Task: estimate the r2SCAN result for Sn4Pb4Se2TeS5 (space group Pm) (remark: doubtful: it includes the strain energy of another functional's geometry).
Answer: alloy formation enthalpy from the R3m parent compounds Pb2Sn2SeTe3 and Pb2Sn2SeS3 13.17 meV per atom